In₄Pd₃RhBa₂ (P4̄m2) / r2SCAN / real part of the dielectric function at 633 nm: -8.3 / imaginary part of the dielectric constant at a wavelength of 633 nm: 11
PtPdSr₄ (P4/mmm) / r2SCAN / CIELAB lightness L*: 87 / CIELAB a*: -14 / b*: 29 / chroma C*: 32
Cu₂Pd₃Cr (Cmmm) / r2SCAN / electric field gradient Vzz at Cr: 0.88 ×10²¹ V/m² / chromium electric field gradient (EFG) asymmetry parameter: 0.21 / Cr quadrupolar coupling magnitude: 3.19 MHz / highest ν_NQR(Cr): 1.61 MHz
GaPd₂BaSb (P4/nmm) / r2SCAN / enthalpy of formation: -0.8 eV atom⁻¹
Sn₃AlIr₄Y₂ (P4̄m2) / r2SCAN / compression modulus: 147 GPa
CuNi₁₄Mo (P4/mmm) / r2SCAN / Fermi-level DOS projected onto Mo 4d orbitals (per eV per Mo atom): 0.91 / Fermi-level DOS projected onto Ni 3d orbitals (per eV per Ni atom): 1.09 / Fermi-level DOS projected onto Cu 3d orbitals (per eV per Cu atom): 0.27
C₁₄H₁₈Br₂N₂Pd (P1̄) / r²SCAN+rVV10 / 24 component of the elastic stiffness tensor in Voigt notation: 4.9 GPa / 25 component of the elastic stiffness tensor in Voigt notation: -0.9 GPa / 26 component of the elastic stiffness tensor in Voigt notation: -5.6 GPa / 34 component of the elastic stiffness tensor in Voigt notation: 3.0 GPa / 35 component of the elastic stiffness tensor in Voigt notation: 1.9 GPa / 36 component of the elastic stiffness tensor in Voigt notation: -0.5 GPa
FePaP₂O₈ (P1̄) / r²SCAN+U shifted to the HSE06 gap / long-wavelength refractive index: 1.75 / electronic dielectric constant: 3.07 / index of refraction n for 589 nm light: 1.77 / birefringence Δn at long wavelengths: 0.047 / birefringence Δn at 589 nm: 0.057 / Abbe number Vd: 41